{"formula": "AcBS3", "sg": "Pna2_1", "xc": "r2SCAN", "atomic volume [Å^3/atom]": 22.9}
{"formula": "Zr2Pd4Al3", "sg": "C2/m", "xc": "r2SCAN", "atomic volume [Å^3/atom]": 16.8}